DFT results

rhombohedral Sr-Ir-Rh-Ga compound SrIrRh2Ga4 [R-3m]
functional: PBEsol+DMFT
largest paramagnetic-state d-shell local moment at long times: 0.048 Bohr magnetons
largest instantaneous d-electron local moment: 1.159 Bohr magnetons

Cu2GeS3 [Imm2], Cd substituting for Cu, 1 in 10
functional: HSEsol
density of states within about 0.4 eV of the Fermi energy: 0.089 states/eV per atom

Mo2SSe3 [Pmc21], sheet, 1 layer
functional: rVV10
cleaving energy: 0.46 J/m2

NiAs-type BaO [P63/mmc], (10-10) surface, 16.2 Å film
functional: PBEsol
electron affinity (EA): 0.80 eV
measured: BaO (Fm-3m): electron affinity 1.3 eV

orthorhombic copper indium hafnium oxide CuInHfO4 [Pmc21], neutral Hf-site vacancy (V_Hf), periodic cell with 28 atoms
functional: r2SCAN-L
density of states within about 0.4 eV of the Fermi energy: 0.319 states/eV per atom

MnB [Cmcm], (001) surface, 13.2 Å film
functional: PBEsol+DMFT
largest paramagnetic-state d-shell local moment at long times: 2.952 Bohr magnetons
largest instantaneous d-electron local moment: 3.245 Bohr magnetons

hexagonal nickel chloride [P63mc], 2D slab, 1-layer slab
functional: MS2
ionization potential (IP): 7.09 eV

PdSe2, (11-20) film, about 8 Å thick, with Mo for the outermost Pd
functional: HISS
WF: 5.59 eV